DFT results

amorphous TiO2 with 4.1 OH/nm², reaction O-H* + Hf(NO3)4 → O-Hf(NO3)3* + HNO3, 1.46 nm² slab cell, gas phase at 10 Pa; transition-state theory on rev-vdW-DF2//r2SCAN+rVV10 (remark: not checked against measurements; one patch of a glass that a learned potential made); Arrhenius activation energy of desorption of the gaseous product (250 °C): 0.68 eV; log10 of the rate constant of desorption of the gaseous product in s⁻¹ (250 °C): 11.7
OH-terminated m-HfO2(-111) (terminal OH: 2.3 nm⁻², bridging OH: 2.3 nm⁻²), surface Hf atom (bonded to 7 O; 1.8 Å below the adsorbate-free surface's top heavy atom) beside reacted acetic acid (split into C2H3O2 (on Hf) and H (on O)), areal coverage of 0.76 per square nanometer; r2SCAN ΔSCF on r2SCAN+rVV10 geometries (remark: its lab check passed, but had no case like this; other products may be lower; less sure for a transition metal in a compound); core-level Hf 4f7/2 binding-energy shift (relative to the substrate's own line): 0.18 eV; initial-state part of the Hf 4f7/2 shift (relative to the substrate's own line): 0.07 eV; final-state (screening) part of the Hf 4f7/2 shift (relative to the substrate's own line): 0.11 eV
crystalline GaAs (F-43m) containing 6.25 Mg_Ga impurities per hundred Ga sites (1.4×10²¹ cm⁻³), neutral dopants in a periodic supercell, lattice constants fixed at the undoped r2SCAN values, -43m site symmetry; r2SCAN meta-GGA (remark: not checked against measurements); mean nearest-neighbor distance of Mg: 2.537 Å; displacement of Mg from the lattice site: 0.00 Å; mean nearest-neighbor distance of the replaced atom in the undoped host: 2.454 Å
amorphous InGaZnO4 generated with a cooling rate of 270 K/ps, In atom (bonded to 6 O; 3.46 Å from the defect) at an O vacancy holding one H (charge -1; as H on metal; the missing O was bonded to 2 In and 1 Ga; nearest metals In at 1.8 Å, Ga at 2.1 Å, In at 2.4 Å, In at 3.5 Å and Ga at 3.5 Å); r2SCAN meta-GGA (remark: not checked against measurements; a learned potential made the glass; it may ionize in a larger cell; metals trap two of the electrons, and in HSE06 such forms are almost never as stable as charge +1; without the cell's charged background, about 0.2 eV higher per unit of positive charge; with the core hole its sign may differ); initial-state In 1s binding-energy shift (relative to its element's mean in the defect-free film): -0.40 eV; initial-state In 1s binding-energy shift (relative to the same atom without the defect): -0.15 eV
gaseous Mn(MeCp)(CO)3, name: tricarbonyl(methylcyclopentadienyl)manganese; ωB97X-D3(BJ); Hirshfeld charge on the Mn atom: 0.01 e; Hirshfeld charge on the methylcyclopentadienyl ligand: 0.11 e; Hirshfeld charge on each carbonyl ligand: -0.04 e
electron-impact fragmentation of Y(OH)3 gas into the positive ion Y(OH)2⁺ and the negative ion OH⁻; ωB97M-V//ωB97X-D3(BJ) (remark: not checked against measurements); thermochemical threshold energy at 0 K: 9.23 eV
bare Cu(100), ordered monolayer of the phosphonic acid C18H39O3P (R-PO(OH)2 → RPO3H* + ½ H2, R = octadecyl), 4.51 molecules per nm², 2 per cell; optB88-vdW on rev-vdW-DF2 geometries (remark: this kind of calculation missed its lab check; such changes were mostly too negative; noisy by about 0.05 eV); change in work function on coating: -0.81 eV
beta-Si3N4, osmium dopant on a silicon site (OsSi), total magnetic moment 2 μB for q = -4 and 1 μB for q = -5, metastable configuration at q = -4; r2SCAN meta-GGA (remark: one charge is never the lowest (negative U); an unsure charge correction; such barriers missed their lab check, and real ones can be far lower); classical capture barrier from the configuration-coordinate curves (electron capture at charge -4): 0.20 eV; Marcus capture barrier (electron capture at charge -4): 0.23 eV
interstitial O in a non-crystalline In-Ga-Zn mixed oxide (In:Ga:Zn = 1:1:4 by moles of metal), at a site where it rests at charge 0 as a peroxide ion, with O bonded to Zn at 2.02 Å, Zn at 2.06 Å, In at 2.62 Å, and O bonded to Zn at 2.03 Å, Zn at 2.05 Å, Zn at 2.10 Å, Fermi level at the conduction band minimum, against ½O2; DD-PBE0 (remark: a learned potential made the glass; not checked against measurements, and a related check on crystals missed; a single hole may be bound too weakly; one site in one model); formation energy (charge -1): -0.10 eV
HfNiAl in P-62m, r2SCAN structure; PBEsol + Boltzmann transport with a constant mean free path (remark: the same calculation in r2SCAN missed its lab check; so anisotropic that a polycrystal's value can lie far from the mean); ordinary weak-field Hall coefficient at 295 K (negative if electron-like) (field along a): 1.94 ×10⁻¹⁰ m³/C; ordinary weak-field Hall coefficient at 295 K (negative if electron-like) (field along c): 85.4 ×10⁻¹⁰ m³/C; ordinary weak-field Hall coefficient at 295 K (negative if electron-like) (averaged over directions): 29.8 ×10⁻¹⁰ m³/C
Hf0.5Zr0.5O2 in the tetragonal P42/nmc structure with Al replacing 12.5% of the cations and F replacing 6.25% of the anions, relaxed lattice parameters and positions (zero stress), one Hf14Zr14Al4O60F4 SQS, no configurational averaging; r2SCAN+rVV10 (remark: this method missed its lab check; a more distorted form of the stress-free polar phase is lower; the tetragonal cell is distorted, and is tetragonal only on average); energy relative to the polar Pca21 phase: -23.1 meV per formula unit
MgO(100) (clean surface), Cl atom (bonded to B, and to Mg of the surface; one of 3 alike) of intact adsorbed BCl3, areal coverage of 0.71 per square nanometer; HSE06 ΔSCF on r2SCAN+rVV10 geometries (remark: not checked against measurements; a bond of the surface opens); core-level Cl 2p3/2 binding-energy shift (relative to Cl bonded to B in gaseous BCl3): -3.17 eV